Calculated properties

indium aluminum gallium nitride In2Al3GaN6 [Cm] / PET-OMAD-S (machine-learned potential) / shear modulus (Hill average) 84.61 GPa / Young's modulus (Hill average) 217.7 GPa / highest zone-centre vibration of the computed cell 731.1 cm⁻¹ / energy of mixing from InAl2N3 and InGa2N3 in the Cm structure -0.101 meV/atom / Poisson's ratio (Hill average) 0.286 / Vickers hardness (empirical estimate) 12.78 GPa
Hf4CN3 [Pm-3m] / PET-OMAD-S (machine-learned potential) / shear modulus (Hill average) 170.1 GPa / Young's modulus (Hill average) 419.0 GPa / energy of mixing from HfN and HfC in the Fm-3m structure -51.66 meV/atom / Poisson's ratio (Hill average) 0.232 / longitudinal speed of sound in a polycrystal 5.945 km/s / transverse speed of sound in a polycrystal 3.514 km/s